[v2-sregTM] orthorhombic V2NbMoS8 (#44), Hf_V center, substituted fraction x = 1/4: density of states within about 0.4 eV of the Fermi energy = 0.452 states/eV per atom, degree of spin polarisation around EF = 25.33 %, total magnetization of the cell = 3.113 μ_B, highest spin moment of any atom = 0.963 μ_B